Calculated properties

α-cristobalite SiO2(101) with 4.9 single silanols per nm², C atom (in C4H13N2O3Si; bonded to 3 H and N; one of 3 alike) of the adsorbed product of the step O-SiH(NMe2)2* + O3 → O-SiH(NMe2)(NMeCH2-OOOH)* (earlier: SiH(NMe2)3 binds at O-H and loses NMe2 as HNMe2), coverage 0.61 per nm²
functional: r²SCAN+rVV10
remark: the product may have lower forms
shortest bond length C-H: 1.09 Å
longest bond length C-H: 1.10 Å
bond length C-N: 1.48 Å
height above the adsorbate-free surface's top heavy atom: 1.8 Å